Simulation summary

clean InN(101̄0) surface, neutral Ge atom on In's site, A = 1.61 nm² per surface cell; r2SCAN+rVV10; Bader charge of the Ge atom (in the top atomic layer) 1.79 e; Bader charge of the Ge atom (in the second atomic layer) 2.05 e; Bader charge of the Ge atom (in the third atomic layer) 2.00 e; Bader charge of the Ge atom (in the fourth atomic layer) 2.02 e; Bader charge of the Ge atom (in the sixth atomic layer) 2.02 e
clean GaAs(110) surface, neutral Ge atom on Ga's site, A = 1.35 nm² per surface cell; r2SCAN+rVV10; Bader charge of the Ge atom (in the top atomic layer) 0.37 e; Bader charge of the Ge atom (in the second atomic layer) 0.49 e; Bader charge of the Ge atom (in the third atomic layer) 0.49 e; Bader charge of the Ge atom (in the fourth atomic layer) 0.51 e; Bader charge of the Ge atom (in the sixth atomic layer) 0.47 e